First-principles data

Sc5Hf5Ge6 [Amm2], (100) surface; r²SCAN (remark: on the Sc side of (100), next to Sc); barrier to splitting adsorbed CH4 in r2SCAN 0.65 eV; barrier to splitting gaseous CH4 in r2SCAN 0.339 eV; transition-state energy for splitting CH4 in r2SCAN 0.34 eV
Sc6Os7Al16 [Fm-3m, No. 225], (111) face; r²SCAN (remark: on the Sc side of (111), next to Sc); barrier to splitting adsorbed CH4 in r2SCAN 0.61 eV; barrier to splitting gaseous CH4 in r2SCAN 0.423 eV; transition-state energy for splitting CH4 in r2SCAN 0.42 eV
CdGeP2 chalcopyrite, (110) face; r²SCAN (remark: on (110), C next to Ge, H to P); barrier to splitting adsorbed CH4 in r2SCAN 1.61 eV; barrier to splitting gaseous CH4 in r2SCAN 1.518 eV; energy of CH4's fragments side by side in r2SCAN -0.62 eV; transition-state energy for splitting CH4 in r2SCAN 1.52 eV
Pt5Ge2 [C2/c, No. 15], (100) face; r²SCAN (remark: on (100), next to Pt); barrier to splitting adsorbed CH4 in r2SCAN 1.21 eV; barrier to splitting gaseous CH4 in r2SCAN 1.132 eV; energy of CH4's fragments side by side in r2SCAN 0.77 eV; transition-state energy for splitting CH4 in r2SCAN 1.13 eV